First-principles data

freestanding HfO2 membrane with (010) faces and 6 cation layers, derived from the polar oIII polymorph (Pca2_1), polar axis: c, adsorbed NH3: 1 per face, cell area: 26 Å² by r2SCAN+rVV10 (remark: not checked against measurements) -> surface stress σs parallel to the 5.04 Å side of the cell (+ tensile, − compressive) -2.89 N/m, surface stress σs perpendicular to the 5.04 Å cell vector (negative if compressive) 1.09 N/m, absolute shear surface stress along the 5.04 Å lattice vector 0.74 N/m